compound  space group  case  measured  method  remark  result
Sc2W3O12  Pbcn  F on O's site, site 8d at 0.17 0.36 0.2  -  DFT-HSE06  -  E(0/1+) - E_VBM 4.22 eV; E_CBM - E(0/1+) 1.53 eV; E(1-/0) - E_VBM 5.50 eV; E_CBM - E(1-/0) 0.25 eV
hcp Y  P63/mmc  (10-11) surface, ending in Y over Y  Y (hcp, P63/mmc): work function = 3.1 eV (polycrystal)  DFT-r2SCAN  -  work function Φ 3.14 eV
(010)-oriented orthorhombic Cu2 Ge1 S2 Te1 surface  Imm2  Cu-terminated, with S beneath  -  DFT-r2SCAN  -  scalar surface stress ½ Tr f (positive if tensile) -1.0 N/m
(010)-oriented monoclinic B4 Ba1 Bi2 O10 surface  P2₁/c  terminated by O (out of BaBO₂), with a half-occupied layer of O, O, BaBO (out of BaBO₂) and B beneath, from the bulk band edges  -  DFT-r2SCAN  -  electron affinity (EA) 3.03 eV
gadolinium titanate pyrochlore  -  -  density = 6660 kg/m³  DFT-r2SCAN  -  E above hull 0.0 meV/atom; atomisation energy per atom 6.98 eV/atom; crystallographic density Dx 6.58 g/cc
(100)-oriented monoclinic O14 Pt1 Si2 Sr8 surface  C2  O-terminated, with O and Sr beneath  -  DFT-r2SCAN  -  empty surface state depth below EC 0.11 eV; scalar surface stress ½ Tr f (positive if tensile) 0.5 N/m
monoclinic Cd1 Cu2 Ge1 S3 Se1  Cm  F_Se center  -  r²SCAN with HSE06 band edges  further charges may be stable  E(1-/1+) - E_VBM 0.96 eV; E_CBM - E(1-/1+) 0.45 eV
KYbS2  R-3m  (0001) surface, ending in half a plane of K over S  -  DFT-r2SCAN  -  work function Φ 1.67 eV
(100)-oriented monoclinic Zn(NO₃)₂·2H₂O surface  P2₁/c  O-terminated, with H beneath, from the bulk band edges  -  DFT-HSE06  -  VBM depth below vacuum 9.00 eV
monoclinic La1 Mg1 O6 Sr1 Ta1  Pc  -  -  r²SCAN with HSE06 band edges  -  Fermi-level limit for hole doping measured upward from the top of the valence band 2.15 eV; n-type Fermi-level limit below the conduction band edge 1.19 eV
TiTa4W3  Pmmm  (011) surface, ending in TiTa over TaW  -  DFT-r2SCAN  -  work function Φ 3.58 eV
monoclinic B3 O9 Rb1 Zn4  P2/c  V_B center, 2f site at (0.5, 0.65, 0.25)  -  r²SCAN with HSE06 band edges  further charges may be stable  E(2-/1-) - E_VBM 2.86 eV; E_CBM - E(2-/1-) 1.91 eV; E(3-/2-) - E_VBM 2.99 eV; E_CBM - E(3-/2-) 1.77 eV